Simulation summary

CdTe (F-43m), under uniaxial tension along [210], all other stress components relaxed / DFT (PBEsol) / true tensile stress at 1% strain 0.33 GPa / true tensile stress at 2.5% strain 0.82 GPa / true tensile stress at 5% strain 1.67 GPa / true tensile stress at 7.5% strain 2.52 GPa / true tensile stress at 10% strain 3.32 GPa / true tensile stress at 12.5% strain 4.06 GPa
beta-Ga2O3 (C2/m), N on O's site next to interstitial Ga, charge +1, spin 1/2, on the O site with 3 Ga at a mean 1.87 Å, about Cs symmetry, nucleus: Ga with 4 O at 1.85 to 2.14 Å and 1 Ga at 2.52 Å, part of the defect, 2.52 Å from the atom with the most spin / PBEsol on HSE06 geometries (remark: this charge is never the stable one; the isotropic part lacks core polarization) / isotropic hyperfine parameter a(⁶⁹Ga) 1036 MHz / dipolar hyperfine coupling T(⁶⁹Ga) (A∥ = A_iso + 2T) 36.3 MHz
Cl-for-OH exchanged (3.4 nm⁻²) reconstructed amorphous InGaZnO4 with OH, recoil ejection of Zn from the surface, Zn launched straight out along the surface normal, 3×Zn-O + 1×Zn-Cl bonds, 1.79 Å under the highest atom, A = 1.16 nm², T = 0 K / r2SCAN molecular dynamics (remark: not checked against measurements; a learned potential made the glass) / estimated residual outward kinetic energy of ZnO after escape, for a recoil energy of 14.59 eV 1.04 eV / estimated residual outward kinetic energy of ZnO after escape, for a recoil energy of 17.26 eV 4.74 eV
a-In–Ga–Zn–O with cation ratio In:Ga:Zn = 3:1:1, O atom (bonded to 1 In, 1 Ga and 2 Zn; 2.82 Å from the defect) at an O vacancy holding two H (charge 0; as two H on metals; the missing O was bonded to 2 In and 1 Ga; nearest metals In at 1.8 Å, Ga at 2.0 Å, In at 2.9 Å, Zn at 3.1 Å and In at 3.3 Å) / LAK on r2SCAN geometries (remark: such values missed their lab check; a learned potential made the glass; includes a lasting rearrangement of the glass) / ¹⁷O NMR quadrupolar coupling parameter C_Q 2.69 MHz
reaction Co(Me-amd)2* → Co(CH3NC(CH3)NCH2)(Me-amd)* + H* on Co/Si-terminated CoSi(100) precovered with 5.1 CH3 per nm², 1.56 nm² cell, Me-amd: N,N'-dimethylacetamidinate / harmonic transition-state theory on RPBE//rev-vdW-DF2 (remark: may be too fast, as any rise to the separated fragments isn't counted) / common logarithm of the reaction probability per surface collision from the gas phase at 300 °C, layer blocking not included -27.8
HfZrO4 (Pc), Al_Hf–Ti_Hf center, polar orthorhombic phase, Hf and Zr in alternate (001) planes, charge 0, spin 1/2, about C1 symmetry, nucleus: Zr with 7 O at 2.05 to 2.34 Å, 3.57 Å from the atom with the most spin / HSE06 hybrid DFT (remark: a lower, rearranged state exists) / quadrupole interaction constant eQV_zz/h for zirconium-91 -27.7 MHz / nuclear quadrupole coupling asymmetry η 0.81 / spin-up minus spin-down electron count in the atom's Voronoi cell -0.001 electrons / atomic s spin population ρ_s (PAW sphere) -0.001 electrons / N_d↑ − N_d↓ in the atom's PAW sphere -0.001 electrons
Br-Si(100)(2×1) with one Si-Br bond on each dimer atom, one impact of a neutral 25 eV Br atom, perpendicular incidence, target point 0.1 Å from the highest Si, line 0.77 Å from Br lying 2.1 Å above the top and 0.10 Å from Si lying at the top, substrate at 0 K, depth zero at the host's highest atom and negative above it / r2SCAN molecular dynamics (remark: one trajectory, not a mean) / distance between the projectile and the closest atom at time 47.8 fs 2.11 angstrom / distance between the projectile and the closest atom at time 63.9 fs 2.37 angstrom / distance between the projectile and the closest atom at time 160.2 fs 2.32 angstrom / distance between the projectile and the closest atom at time 285.5 fs 2.22 angstrom / distance between the projectile and the closest atom at time 369.5 fs 2.34 angstrom / distance between the projectile and the closest atom at time 495.2 fs 2.14 angstrom
bare Pt(111) substrate, ordered monolayer of the alkyne C20H38 (R-C≡CH → RCC* + ½ H2, R = octadecyl), coverage 3.75 molecules nm⁻², 1 per surface cell / BEEF-vdW on rev-vdW-DF2 geometries (remark: this kind of calculation missed its lab check; such changes were mostly too negative) / work-function modification Δϕ due to the coating -2.19 eV
w-AlN, Zr_Al–v_N center, charge -1, spin 1/2, about Cs symmetry, nucleus: Zr with 4 N at 2.12 to 2.86 Å, part of the defect and with the most spin / PBEsol on HSE06 geometries (remark: not checked against measurements) / quadrupole interaction constant eQV_zz/h for zirconium-91 -10.4 MHz
C on Si's site near the interface of nitrided SiO2 on the polar faces of 4H-SiC, 1.9 Å into the amorphous SiO2 from interface 2, the C face, (000-1), of 4H-SiC against nitrided SiO2, at a site bonded to 4 O, Fermi level at the VBM of 4H-SiC, against graphite and Si / r2SCAN meta-GGA (remark: one site in one model; includes a wider rearrangement of the stack; its rebonding leaves an atom further out short of a bond; involves a charge that breaks a bond of the interface's own; not converged with the cell's size; not checked against measurements) / formation energy, charge state -1 7.77 eV / formation energy, charge state -2 9.59 eV
wurtzite Al0.67Sc0.33N(0001) film sandwiched between Ti-terminated TiN(111) electrodes under short-circuit conditions, 8 cation planes thick, ordered alloy with zigzag chains of the rarer cation, rock-salt TiN strained to fit the film, abrupt single-domain model, polarized from bottom to top, with one N vacancy in the layer of cation plane 6 from the bottom, one per 55 Å², neutral cell, planes counted from the interface that the polarization points away from / r2SCAN+rVV10 (remark: not checked against measurements; the electrode is strained by up to 5.6%) / out-of-plane polar cation–anion displacement in cation layer 1 0.60 angstrom / out-of-plane polar cation–anion displacement in cation layer 2 0.49 angstrom / out-of-plane polar cation–anion displacement in cation layer 3 0.49 angstrom / out-of-plane polar cation–anion displacement in cation layer 4 0.50 angstrom / out-of-plane polar cation–anion displacement in cation layer 5 0.49 angstrom / out-of-plane polar cation–anion displacement in cation layer 6 0.55 angstrom
amorphous MgSiO3, reaction Mg-O + NH3 → Mg-NH2 + H-O of one molecule with one Mg-O bond, at one 2.19 Å bond picked as typical, with the attacked Mg bonded to 6 O, and the leaving O to 1 Si and 3 Mg at angles of 90°, 90° and 99° to the bond / r2SCAN on r2SCAN+rVV10 geometries (remark: the same calculation in r2SCAN+rVV10 missed its lab check on reaction energies; a learned potential made the glass; other bonds change too; the search is unsure in glasses with a metal) / product-state energy with the free molecule plus empty glass as the zero of energy (negative = more stable) 1.51 eV